| formula | symmetry | system | method | remark | result |
|---|---|---|---|---|---|
| orthorhombic Cu<sub>13</sub>Si<sub>12</sub>O<sub>12</sub> | C222 | NSP calculation | r2SCAN meta-GGA | - | volume 13 Å³/atom |
| ScNiAl2 | Cmcm | (170) surface, no spin | r2SCAN meta-GGA | - | work function 3.6 eV |
| monoclinic Nb<sub>2</sub>O<sub>3</sub> (10-1) surface | C2/c | - | r2SCAN meta-GGA | - | work function 3.3 eV |
| LaTh3Cr8Si8 | P4/mmm | (114) surface | GGA-PBEsol | - | surface energy 1.9 J/m2 |
| trigonal SbSe (0001) surface | P-3m1 | - | r2SCAN+D4 | - | work function 4.8 eV |
| monoclinic W<sub>6</sub>Ge | C2/m | - | r2SCAN meta-GGA | - | density 16.80 g/cm³; energy above competing phases 95 meV/atom; cohesive energy 7.29 eV/atom; states at Fermi level 0.36 per eV per atom |
| orthorhombic SrLa<sub>3</sub>SbSe<sub>4</sub> | Pnma | - | r2SCAN meta-GGA | - | density 5.65 g/cm³; energy above competing phases 116 meV/atom; cohesive energy 4.98 eV/atom |
| Mg2Al2Se5 | P-3m1 | - | r2SCAN+rVV10 | the crystal is unstable | energy to give off solid Se 1.65 eV per Se atom |